formula & space group & case & functional & energy of defect formation with the Fermi level at the gap centre [eV] \\
\hline
La2SiO5 & C2/c & Zr on La's site, site 8f at 0.15 0.12 0.83, in the growth that favours it most & r²SCAN with HSE06 band edges & -0.49 \\
Zn$_2$Si$_2$As$_3$P & C2, monoclinic & point defect Va$_{\mathrm{Si}}$, in the growth environment that most promotes this defect & r²SCAN with HSE06 band edges & 2.18 \\